Ti2Nb3Ge3 (Cmcm) by r²SCAN -> mean Bader basin volume (Ti) 10.5 Å³, mean Bader basin volume (Nb) 16.7 Å³, mean Bader basin volume (Ge) 19.8 Å³
Sr3Pt2Zn9 (Immm) by r²SCAN -> mean Bader basin volume (Sr) 18.4 Å³, mean Bader basin volume (Pt) 25.5 Å³, mean Bader basin volume (Zn) 18.7 Å³
Ba4Ta2O9 (P-3c1) by r²SCAN -> mean Bader basin volume (Ba) 24.6 Å³, mean Bader basin volume (Ta) 9.6 Å³, mean Bader basin volume (O) 15.7 Å³
Na3In3SnS8 (R-3m) by r²SCAN -> mean Bader basin volume (Na) 9.5 Å³, mean Bader basin volume (In) 15.0 Å³, mean Bader basin volume (Sn) 14.5 Å³, mean Bader basin volume (S) 30.5 Å³
Ba2IBrF2 (P4mm) by r2SCAN+rVV10 -> mean Bader basin volume (Ba) 24.9 Å³, mean Bader basin volume (I) 45.6 Å³, mean Bader basin volume (Br) 37.7 Å³, mean Bader basin volume (F) 14.4 Å³
Ni2RuRh3 (Fddd) by r²SCAN -> mean Bader basin volume (Ni) 10.4 Å³, mean Bader basin volume (Ru) 13.6 Å³, mean Bader basin volume (Rh) 14.0 Å³
CeNiBiH2 (P63/mmc) by r²SCAN -> mean Bader basin volume (Ce) 21.0 Å³, mean Bader basin volume (Ni) 13.9 Å³, mean Bader basin volume (Bi) 27.6 Å³, mean Bader basin volume (H) 6.4 Å³
Ba2Mg2As2O (P63/mmc) by r2SCAN+rVV10 -> mean Bader basin volume (Ba) 27.1 Å³, mean Bader basin volume (Mg) 6.7 Å³, mean Bader basin volume (As) 44.5 Å³, mean Bader basin volume (O) 16.4 Å³
MnPt15Cu4 (P4/mmm) by r²SCAN -> mean Bader basin volume (Mn) 9.4 Å³, mean Bader basin volume (Pt) 16.1 Å³, mean Bader basin volume (Cu) 9.9 Å³
La8P3NTe4 (R-3m) by r2SCAN+rVV10 -> mean Bader basin volume (La) 23.3 Å³, mean Bader basin volume (P) 32.0 Å³, mean Bader basin volume (N) 20.8 Å³, mean Bader basin volume (Te) 41.0 Å³
Ba2Co(SeO3)2Cl2 (Pnnm) by r2SCAN+U -> mean Bader basin volume (Ba) 24.2 Å³, mean Bader basin volume (Co) 9.8 Å³, mean Bader basin volume (Se) 15.8 Å³, mean Bader basin volume (Cl) 28.4 Å³, mean Bader basin volume (O) 14.3 Å³
HoPS (Pnma) by r²SCAN -> mean Bader basin volume (Ho) 14.6 Å³, mean Bader basin volume (P) 20.4 Å³, mean Bader basin volume (S) 23.7 Å³
NbVMo14 (Cmmm) by r²SCAN -> mean Bader basin volume (Nb) 14.1 Å³, mean Bader basin volume (V) 11.1 Å³, mean Bader basin volume (Mo) 16.0 Å³
CaGa2Cl8 (C2/m) by r2SCAN+rVV10 -> mean Bader basin volume (Ca) 13.5 Å³, mean Bader basin volume (Ga) 10.9 Å³, mean Bader basin volume (Cl) 33.3 Å³
Dy2Co7B3 (P6/mmm) by r²SCAN -> mean Bader basin volume (Dy) 14.5 Å³, mean Bader basin volume (Co) 11.9 Å³, mean Bader basin volume (B) 8.3 Å³
Pd2AsSe3 (C2/m) by r²SCAN -> mean Bader basin volume (Pd) 16.8 Å³, mean Bader basin volume (As) 19.9 Å³, mean Bader basin volume (Se) 21.9 Å³
Cs2ZrTe3O12 (R-3m) by r²SCAN -> mean Bader basin volume (Cs) 35.1 Å³, mean Bader basin volume (Zr) 10.0 Å³, mean Bader basin volume (Te) 8.4 Å³, mean Bader basin volume (O) 14.4 Å³
Rb3PrAc2Se6 (C2/m) by r2SCAN+rVV10 -> mean Bader basin volume (Rb) 29.4 Å³, mean Bader basin volume (Pr) 21.5 Å³, mean Bader basin volume (Ac) 26.1 Å³, mean Bader basin volume (Se) 42.7 Å³
Sc2Pd3Ag3 (P63/mmc) by r²SCAN -> mean Bader basin volume (Sc) 10.5 Å³, mean Bader basin volume (Pd) 19.1 Å³, mean Bader basin volume (Ag) 18.5 Å³
Cs2RbBiCl6 (P21/c) by r2SCAN+rVV10 -> mean Bader basin volume (Cs) 39.9 Å³, mean Bader basin volume (Rb) 27.3 Å³, mean Bader basin volume (Bi) 20.0 Å³, mean Bader basin volume (Cl) 37.0 Å³
Ag14InGa (Amm2) by r²SCAN -> mean Bader basin volume (Ag) 17.6 Å³, mean Bader basin volume (In) 18.1 Å³, mean Bader basin volume (Ga) 16.4 Å³
Rb2BaMgBr6 (P21/c) by r2SCAN+rVV10 -> mean Bader basin volume (Rb) 29.3 Å³, mean Bader basin volume (Ba) 27.7 Å³, mean Bader basin volume (Mg) 6.0 Å³, mean Bader basin volume (Br) 42.9 Å³
Hf2TiNiPd3As4 (Pm) by r²SCAN -> mean Bader basin volume (Hf) 13.5 Å³, mean Bader basin volume (Ti) 10.6 Å³, mean Bader basin volume (Ni) 12.7 Å³, mean Bader basin volume (Pd) 18.1 Å³, mean Bader basin volume (As) 20.6 Å³
RbTbP4O12 (P21/c) by r²SCAN -> mean Bader basin volume (Rb) 26.9 Å³, mean Bader basin volume (Tb) 13.4 Å³, mean Bader basin volume (P) 2.9 Å³, mean Bader basin volume (O) 15.6 Å³
Ca2RhAl3 (P63/mmc) by r²SCAN -> mean Bader basin volume (Ca) 13.9 Å³, mean Bader basin volume (Rh) 33.0 Å³, mean Bader basin volume (Al) 19.1 Å³
CaCuMnSe3 (P21/m) by r²SCAN -> mean Bader basin volume (Ca) 14.0 Å³, mean Bader basin volume (Cu) 12.9 Å³, mean Bader basin volume (Mn) 11.6 Å³, mean Bader basin volume (Se) 29.7 Å³
Ba3LaBiS6 (R-3c) by r2SCAN+rVV10 -> mean Bader basin volume (Ba) 27.1 Å³, mean Bader basin volume (La) 22.5 Å³, mean Bader basin volume (Bi) 20.2 Å³, mean Bader basin volume (S) 31.8 Å³
Pt2RhGa (Fmmm) by r²SCAN -> mean Bader basin volume (Pt) 17.0 Å³, mean Bader basin volume (Rh) 14.4 Å³, mean Bader basin volume (Ga) 10.0 Å³
Rb3Er(PO4)2 (P-3m1) by r²SCAN -> mean Bader basin volume (Rb) 24.8 Å³, mean Bader basin volume (Er) 12.6 Å³, mean Bader basin volume (P) 2.7 Å³, mean Bader basin volume (O) 16.5 Å³
Mg5In6Sn (Immm) by r²SCAN -> mean Bader basin volume (Mg) 8.4 Å³, mean Bader basin volume (In) 34.4 Å³, mean Bader basin volume (Sn) 32.3 Å³
C18H13N3O3 (P-1) by r2SCAN+rVV10 -> mean Bader basin volume (C) 10.2 Å³, mean Bader basin volume (H) 6.0 Å³, mean Bader basin volume (O) 16.7 Å³, mean Bader basin volume (N) 12.0 Å³
YMgCo4 (F-43m) by r²SCAN -> mean Bader basin volume (Y) 14.3 Å³, mean Bader basin volume (Mg) 5.9 Å³, mean Bader basin volume (Co) 16.6 Å³